First-principles data

ωB97M-V/SMD//B3LYP-D4 with no outer waters run on aqueous [Zn(C2O4)(H2O)4], octahedral, singlet, ligand bound by 2 carboxyl O; ligand, in any protonation state: oxalate finished: highest occupied molecular orbital (HOMO) energy = -9.680 eV, E_LUMO (possibly a diffuse state) = 0.466 eV, continuum solvation free energy ΔG_solv = -330.6 kJ/mol, dipole magnitude = 25.57 D
ωB97M-V/SMD//B3LYP-D4 with no outer waters run on [Pb(HO2)(H2O2)(OH)] in aqueous solution, distorted trigonal pyramidal, singlet, ligand bound by 1 O and 1 OH, protonated at O ×2 and coordinated O; ligand, in any protonation state: peroxide finished: highest occupied molecular orbital (HOMO) energy = -9.115 eV, E_LUMO (possibly a diffuse state) = 0.469 eV, continuum solvation free energy ΔG_solv = -165.8 kJ/mol, dipole magnitude = 12.36 D
ωB97M-V/SMD//B3LYP-D4 with no outer waters run on C6H6O3 in water, singlet, protonated at phenolic O; ligand, in any protonation state: maltolate finished: highest occupied molecular orbital (HOMO) energy = -8.840 eV, E_LUMO (possibly a diffuse state) = 0.680 eV, continuum solvation free energy ΔG_solv = -30.5 kJ/mol, dipole magnitude = 6.13 D
ωB97M-V/SMD//B3LYP-D4 with no outer waters run on [Ti(H2O)6]3+ in water, octahedral, doublet finished: highest occupied molecular orbital (HOMO) energy = -10.042 eV, E_LUMO (possibly a diffuse state) = -0.329 eV, continuum solvation free energy ΔG_solv = -1933.4 kJ/mol, dipole moment (origin at the center of mass) = 1.30 D
ωB97M-V/SMD//B3LYP-D4 with no outer waters run on [Zn(H2PO4)2(H2O)3] in aqueous solution, trigonal bipyramidal, singlet, ligand bound by 2 phosphoryl O, protonated at phosphoryl O ×4; ligand, in any protonation state: phosphate finished: highest occupied molecular orbital (HOMO) energy = -10.614 eV, E_LUMO (possibly a diffuse state) = 0.365 eV, continuum solvation free energy ΔG_solv = -248.9 kJ/mol, dipole magnitude = 19.29 D
ωB97M-V/SMD//B3LYP-D4 with no outer waters run on aqueous [YCl2(H2O)6]⁺ ion, dodecahedral, singlet finished: highest occupied molecular orbital (HOMO) energy = -10.215 eV, E_LUMO (possibly a diffuse state) = 0.367 eV, continuum solvation free energy ΔG_solv = -366.3 kJ/mol, dipole moment (origin at the center of mass) = 5.81 D
ωB97M-V/SMD//B3LYP-D4 with no outer waters run on [Ta(C10H12N2O8)(OH)(H2O)] in aqueous solution, square antiprismatic, singlet, ligand bound by 2 amine N and 4 carboxyl O; ligand, in any protonation state: ethylenediaminetetraacetate finished: highest occupied molecular orbital (HOMO) energy = -10.527 eV, E_LUMO (possibly a diffuse state) = -0.099 eV, continuum solvation free energy ΔG_solv = -218.2 kJ/mol, dipole magnitude = 9.77 D
ωB97M-V/SMD//B3LYP-D4 with no outer waters run on InF6³⁻ (aq), octahedral, singlet finished: highest occupied molecular orbital (HOMO) energy = -10.944 eV, E_LUMO (possibly a diffuse state) = 0.646 eV, continuum solvation free energy ΔG_solv = -1838.4 kJ/mol, dipole moment (origin at the center of mass) = 0.02 D